crystal & system & method & remark & bulk-to-free-surface segregation energy of an interstitial solute in Cu, solute left as cleaved (negative ⇒ segregation favoured) [eV] \\
\hline
nitrogen at the asymmetric Σ9 (111)/(-1-15)[1-10] tilt boundary in face-centered cubic copper & 1 solute atom per 1.00 nm² & DFT-r2SCAN & not checked against measurements & -0.67 \\